Calculated properties

Calculations on a (001)-oriented surface of VMnAs (P4/nmm) (outermost layer Mn, subsurface As) with r²SCAN yield a work function φ of 3.4 eV.
With r²SCAN, we obtain for a (011̄2)-oriented surface of Zr₂CO (R3m) (outermost layer O, subsurface Zr) a work function φ of 2.6 eV.
Calculations on a (001)-oriented surface of Sr₄ZnIn₃ (P4/mmm) (outermost layer Zn, subsurface Sr) with r²SCAN yield a work function φ of 3.9 eV.
With r²SCAN, we obtain for a (001)-oriented surface of ScCuAu (I4mm) (outermost layer Cu, subsurface Sc) a work function φ of 4.7 eV.
With r²SCAN, we obtain for a (101̄1)-oriented surface of Ca₂Ni₇ (R3̄m) (outermost layer Ca, subsurface Ni, Ca and Ni) a work function φ of 3.0 eV.
With r²SCAN, we obtain for a (101̄1)-oriented surface of Sm₂Co₅Ga₂ (R3̄m) (outermost layer Co, subsurface Sm) a work function φ of 3.1 eV.
Calculations on the (101) surface of Hf3Pd4P3 (Pnma) (ending in P over Pd and Hf) with r²SCAN yield a work function φ of 4.3 eV.
Calculations on a (101̄0)-oriented surface of beta-divanadium nitride (outermost layer V₂N, subsurface V₂N) with r²SCAN yield a work function φ of 3.7 eV.
Calculations on a (010)-oriented surface of MgAu₂ (Cmcm) (outermost layer half a layer of Au, subsurface Au) with r²SCAN yield a work function φ of 4.5 eV.
With r²SCAN, we obtain for a (001)-oriented surface of Ca₂Pd₂In (C2/c) (outermost layer Ca, subsurface 2 Pd) a work function φ of 2.6 eV.
With r²SCAN, we obtain for the (110) surface of Ti2MnFe (Fm-3m) (ending in Ti2MnFe over Ti2MnFe) a work function φ of 4.4 eV.
With r²SCAN, we obtain for a (100)-oriented surface of Sc₃ZnN (Pm3̄m) (outermost layer Sc₂N, subsurface ScZn) a work function φ of 3.3 eV.
Calculations on the (001) surface of Mn3Al2Si3 (P-1) (ending in half a plane of Si over Mn and Al) with r²SCAN yield a work function φ of 4.2 eV.
Calculations on a (110)-oriented surface of La₃AlO (Pm3̄m) (outermost layer 2 La, subsurface LaAlO) with r2SCAN+rVV10 yield a work function φ of 2.8 eV.
With r²SCAN, we obtain for a (010)-oriented surface of Y₃Mg₂Au₃In (Amm2) (outermost layer half a layer of Mg, subsurface YAuIn) a work function φ of 3.7 eV.
Calculations on a (001)-oriented surface of CoRh₂Se₄ (C2/m) (outermost layer Rh, subsurface Se) with r²SCAN yield a work function φ of 5.0 eV.
With r²SCAN, we obtain for a (001)-oriented surface of PtCu₂Zn (P4/mmm) (outermost layer 2 Cu, subsurface PtZn) a work function φ of 4.3 eV.
Calculations on a (101̄1)-oriented surface of CoNi₄ (R3̄m) (outermost layer half a layer of Co, subsurface Ni) with r²SCAN yield a work function φ of 4.6 eV.
With r2SCAN+rVV10, we obtain for a (001)-oriented surface of NaYbP₂S₆ (P1̄) (outermost layer PS, subsurface S) a work function φ of 6.0 eV.
With r²SCAN, we obtain for a (112)-oriented surface of La₂RuPd₃Ge₄ (P4̄m2) (outermost layer PdGe, subsurface La₂RuPdGe₂) a work function φ of 3.9 eV.
Calculations on a (110)-oriented surface of A15 Mo₃Sn (outermost layer half a layer of Sn, subsurface Mo) with r²SCAN yield a work function φ of 4.5 eV.
Calculations on a (101̄0)-oriented surface of Eu₃Cu₂Zn₂P₄ (P3̄m1) (outermost layer half a layer of Eu, subsurface CuZnP₂) with r²SCAN yield a work function φ of 1.9 eV.
With r²SCAN, we obtain for a (100)-oriented surface of Y₂MgZn₄ (C2/m) (outermost layer Mg, subsurface Zn) a work function φ of 3.7 eV.
With r²SCAN, we obtain for the (103) surface of PdPt2 (I4/mmm) (ending in PdPt2 over PdPt2) a work function φ of 5.5 eV.
With r²SCAN, we obtain for a (145̄0)-oriented surface of Ca₃Au₄ (R3̄) (outermost layer Au, subsurface Ca) a work function φ of 3.1 eV.
Calculations on a (001)-oriented surface of Zr₃Se (P4₂/n) (outermost layer Zr (out of ZrSe), subsurface Se (out of ZrSe) and Zr) with r²SCAN yield a work function φ of 3.5 eV.
With r²SCAN, we obtain for the (112) surface of Cu3Sn (I4/mmm) (ending in Cu3Sn over Cu3Sn) a work function φ of 4.6 eV.
Calculations on a (001)-oriented surface of YBi₂Cu₂O₄Se₂ (I4/mmm) (outermost layer Bi, subsurface 2 O) with r²SCAN yield a work function φ of 2.4 eV.
Calculations on a (0001)-oriented surface of Y₃Mg₃IrPd₂ (P6̄2m) (outermost layer Y₃Ir, subsurface Mg₃Pd₂) with r²SCAN yield a work function φ of 3.2 eV.
With r²SCAN, we obtain for the (001) surface of Ta5Mn (P4/mmm) (ending in Ta over Ta and Ta) a work function φ of 4.2 eV.
Calculations on a (100)-oriented surface of Ca₃Ga₄Ge₂ (C2/m) (outermost layer Ge, subsurface Ga) with r²SCAN yield a work function φ of 4.5 eV.
Calculations on the (111) surface of HfZr3O (Pm-3m) (ending in HfZr3 over O) with r²SCAN yield a work function φ of 4.5 eV.